Computed values

KMnP (space group P4/nmm) | DFT (r2SCAN) | computed least direct gap: 1.39 eV